First-principles data

## low-density a-InGaZnO4 (ρ = 4.75 g/cm³), Zn atom (neighbours O at 1.96, 1.97, 1.99 and 2.02 Å; nearest metal In at 2.96 Å; 2.57 Å from the defect) at interstitial H (charge +1; as a hydroxyl; nearest metals Zn at 2.6 Å, Zn at 2.6 Å and In at 3.1 Å)
r2SCAN ΔSCF results
remark: not checked against measurements; a learned potential made the glass; without the cell's charged background, about 0.2 eV higher per unit of positive charge
Zn 2p core-level shift (CLS) from the mean Zn binding energy in the pristine film: -0.20 eV